At the DD-PBE0 level, the molecular O2 interstitial defect in amorphous InZnO (In/Zn = 1/1) (remark: a learned potential made the glass; not checked against measurements, and a related check on crystals missed) shows a standard deviation of the effective U across sites neighboring voids of 0.44 eV.
According to DD-PBE0, an interstitial O2 molecule in amorphous In-Ga-Zn oxide (In:Ga:Zn = 3:1:2) (remark: a learned potential made the glass; not checked against measurements, and a related check on crystals missed) has a standard deviation of the effective U across sites neighboring voids of 0.45 eV.